Computed values

LiSr3OsO6 (space group R-3c) by r2SCAN → calculated density 6.15 g/cm³, energy above the convex hull of competing phases -75 meV atom⁻¹, cohesive energy per atom 5.40 eV per atom